Calculations on Co3Au7 (C2/m) with DFT (PBEsol) yield an average distance from the Au site to its 12 nearest neighbors of 2.801 angstrom. With DFT (PBEsol), we obtain for Au3Ir4Fe2 (C2/m, No. 12) an average distance from the Au site to its 12 nearest neighbors of 2.748 angstrom. With DFT (r2SCAN), we obtain for AuIr2CoY2 (C2/m, No. 12) an average distance from the Au site to its 12 nearest neighbors of 2.911 angstrom.